Computed values

formula, symmetry, case, experimental value, method, mean electron mass [electron masses]
Cd4SSe3, Cm, +1% uniaxial strain along [010], -, RPBE, 0.09
cubic perovskite BZO, -, under uniaxial strain of -1.2% in the [111] direction, -, PBEsol, 0.47
BaInAlO4, R3m, -, -, PBE, 0.33
RbBe2BO3F2, R32, -, -, mBJ, 0.65
Al4P2AsSb, P-42m, -, -, PBE+SOC, 0.20
4H-gallium(II) selenide, -, under uniaxial strain of +0.5% in the [11-20] direction, unstrained GaSe (phase not stated): electron mass = 1.6 m_e (along c), r²SCAN, 0.14
HgZn3Te4, Amm2, "-3% uniaxial strain along [010], other dimensions held", -, LDA, 0.07
Al2TeSe, R3m, -, -, RPBE, 0.36